DFT results

With PBE+D3, we obtain for a zinc-blende MgTe(110) slab (20.7 Å slab) an electron affinity χ of 3.0 eV.
With HSEsol, we obtain for an InO₃Sc(0001) slab [R-3, #148] (4.8 Å slab) an electron affinity χ of 2.8 eV.
With rVV10, we obtain for an isolated sheet of ordered In₀.₅Ga₀.₅Se [R3m, #160] (2 layers thick) (remark: doubtful) an electron affinity χ of 4.8 eV.
Calculations on a Ge₂O₆Ti(001) slab [C2, #5] (5.8 Å slab) with PBEsol+U yield an electron affinity χ of 4.7 eV.